First-principles data

one Cu atom on free-standing single-layer trigonal-prismatic (1H) MoS2 with one top-face S vacancy, at 4% biaxial tensile strain | r2SCAN+rVV10 (remark: not checked against measurements; the top is a crossing of two electronic states; from below, a trap on the path costs more to leave) | activation energy for passing through the sheet from above, starting from the landing site: 2.51 eV | penetration barrier from below, relative to the landing site: 1.67 eV
Hf adatom on free-standing graphene with a tetravacancy (one C and its three nearest neighbours removed) | r2SCAN+rVV10 (remark: not checked against measurements; leaving the opening costs more) | energy barrier for passing through the monolayer from the landing site: 0.14 eV
single Au atom on freestanding pristine graphene | RPBE on r2SCAN+rVV10 geometries (remark: not checked against measurements) | energy barrier for passing through the monolayer from the landing site: 9.91 eV
one indium atom on an unsupported 1T-SnS2 monolayer with two sulfur vacancies, one on each side, at the closest possible distance | HSE06+rVV10 on r2SCAN+rVV10 geometries (remark: not checked against measurements) | energy barrier for passing through the monolayer from the landing site: 1.44 eV | activation energy for penetration of the sheet from its lowest-energy site: 1.38 eV
Co adatom on a free-standing graphene sheet with a C monovacancy edged by 3 N dopants, one on each rim site | HSE06+rVV10 on r2SCAN+rVV10 geometries (remark: not checked against measurements; leaving the opening costs more) | energy barrier for passing through the monolayer from the landing site: 1.72 eV
single W atom on free-standing graphene with a divacancy, 4 rim atoms replaced by N and O in turn | rev-vdW-DF2 on r2SCAN+rVV10 geometries (remark: not checked against measurements; a trap on the path costs more to leave; assumes that the spin changes freely; leaving the opening costs more) | energy barrier for passing through the monolayer from the landing site: 2.17 eV
one Li atom on free-standing monolayer 1H-WSe2 with a vacancy of one W and three of its Se neighbours (cut from the upper face) | rev-vdW-DF2 on r2SCAN+rVV10 geometries (remark: not checked against measurements; leaving the opening costs more) | activation energy for passing through the sheet from above, starting from the landing site: 0.22 eV | penetration barrier from below, relative to the landing site: 0.13 eV
one Zr atom on free-standing graphene with a divacancy whose 4 rim atoms are each terminated by one H | r2SCAN+rVV10 (remark: not checked against measurements; leaving the opening costs more) | energy barrier for passing through the monolayer from the landing site: 1.28 eV
one Co atom on free-standing monolayer h-BN with a four-atom hole (one N and its three neighbours) whose 6 rim atoms are replaced by O | rev-vdW-DF2 on r2SCAN+rVV10 geometries (remark: not checked against measurements; assumes that the spin changes freely) | energy barrier for passing through the monolayer from the landing site: 0.46 eV
single Ru adatom on a free-standing pristine 1H-NbS2 monolayer | RPBE on rev-vdW-DF2 geometries (remark: not checked against measurements) | energy barrier for passing through the monolayer from the landing site: 1.96 eV | activation energy for penetration of the sheet from its lowest-energy site: 2.96 eV
single Pd adatom on a free-standing pristine 1H-TaS2 monolayer | rev-vdW-DF2 (remark: not checked against measurements) | energy barrier for passing through the monolayer from the landing site: 3.20 eV
single K atom on freestanding 1T-ZrS2 monolayer with one S vacancy in the top S layer | RPBE on r2SCAN+rVV10 geometries (remark: not checked against measurements) | activation energy for passing through the sheet from above, starting from the landing site: 3.69 eV | penetration barrier from below, relative to the landing site: 3.92 eV | activation energy for penetration of the sheet from its lowest-energy site: 3.97 eV
isolated Sc atom on suspended pristine bilayer SiO2 (hexagonal) | rev-vdW-DF2 on r2SCAN+rVV10 geometries (remark: not checked against measurements; assumes that the spin changes freely) | energy barrier for passing through the monolayer from the landing site: 1.34 eV
single Rh atom on freestanding GaS monolayer with one S vacancy in the top S layer | rev-vdW-DF2 on r2SCAN+rVV10 geometries (remark: not checked against measurements; a trap on the path costs more to leave; from below, a trap on the path costs more to leave; leaving the opening costs more) | activation energy for passing through the sheet from above, starting from the landing site: 2.10 eV | penetration barrier from below, relative to the landing site: 0.15 eV
one Ag atom on a free-standing 1H-WS2 sheet with an O impurity on one S site of the upper surface | RPBE on r2SCAN+rVV10 geometries (remark: not checked against measurements) | activation energy for passing through the sheet from above, starting from the landing site: 7.85 eV | penetration barrier from below, relative to the landing site: 7.89 eV
single Na atom on freestanding 1T-SnS2 monolayer with one S vacancy in the top S layer | RPBE on r2SCAN+rVV10 geometries (remark: not checked against measurements; a trap on the path costs more to leave) | activation energy for passing through the sheet from above, starting from the landing site: 1.12 eV | penetration barrier from below, relative to the landing site: 1.57 eV